* silicon carbodiimide nitride (space group Aea2, #41), niobium substituting for silicon: r2SCAN d_min(Nb–N), q = -2 1.91 angstrom, off-center displacement of Nb (charge state -2) 0.79 angstrom
* elementary step *SiClI2 → *SiI2 + *Cl on tetragonal-phase MoSi2(110) with mixed Mo/Si termination: optB88-vdW//rev-vdW-DF2 (remark: not checked against measurements) ΔE_rxn (species adsorbed separately) 0.00 eV
* the gas-phase reaction Cu(MeCp) → Cu + MeCp: a collision-limit estimate on CCSD(T)//PBE0-D3(BJ) (remark: not checked against measurements; the program warned about an electronic state) upper limit of log10 k∞ (k∞ in s⁻¹) at 200 °C -10.4, upper limit of log10 k∞ (k∞ in s⁻¹) at 300 °C -5.7, upper limit of log10 k∞ (k∞ in s⁻¹) at 400 °C -2.3
* O2 adsorbed on bare WC(0001), ending in W, coverage 1.14 per nm², reacted: split into 2 × O (on W), 1 O-O bond opened: rev-vdW-DF2 (remark: the same calculation in r2SCAN+rVV10 missed its lab check; other products may be lower) E_ads for reactive adsorption from the gas phase (negative if exothermic) -9.61 eV
* the gas-phase ligand exchange SiH(CH3)3 + SiH3N(CH3)2 → SiH(CH3)2(N(CH3)2) + SiH3CH3: ωB97X-D3(BJ) length of the first reactant's silicon–carbon bond undergoing reaction 1.87 angstrom, Mayer bond order (MBO) of the reactive Si–C bond in the first reactant 1.11, Hirshfeld charge of Si in the first reactant 0.36 e, length of the silicon–nitrogen bond that reacts in the second reactant 1.72 angstrom, Mayer bond index for the Si-N bond that reacts in the second reactant 1.11, q_Hirshfeld(Si) in reactant 2 0.34 e
* amorphous Ga-Zn mixed oxide with a molar Ga-to-Zn ratio of 2:1, O atom (bonded to 1 Ga and 2 Zn; 3.32 Å from the defect) at interstitial H (charge +1; as a hydroxyl; nearest metals Zn at 2.4 Å, Ga at 2.4 Å, Ga at 2.6 Å, Zn at 2.6 Å and Ga at 2.8 Å): LAK on r2SCAN geometries (remark: such values missed their lab check; a learned potential made the glass; includes a lasting rearrangement of the glass) nuclear quadrupole coupling constant C_Q of ¹⁷O 4.38 MHz
* amorphous In-Ga mixed oxide with a molar In-to-Ga ratio of 1:5, O atom (bonded to 3 Ga; 3.24 Å from the defect) at an O vacancy with two H 4.0 and 5.8 Å away (charge +2; as one H on metal and a hydroxyl; the missing O was bonded to 3 Ga; the metals nearest to the vacant site are Ga at 2.1 Å, Ga at 2.2 Å, Ga at 2.6 Å, Ga at 2.8 Å and Ga at 3.0 Å): r2SCAN (remark: not checked against measurements; a learned potential made the glass; includes a lasting rearrangement of the glass; without the cell's charged background, about 0.2 eV higher per unit of positive charge; with the core hole its sign may differ) initial-state O 1s core-level shift (CLS) from the mean O binding energy in the defect-free film -0.14 eV, initial-state chemical shift of the O 1s XPS binding energy from the same atom's defect-free value -0.17 eV
* Mo3Al (space group Pm-3n, #223), nickel substituting for aluminum: optB86b-vdW on r2SCAN geometries (remark: not checked against measurements) defect formation energy of dissolved Ni, chemical potentials fixed by bulk Ni and bulk Al 1.07 eV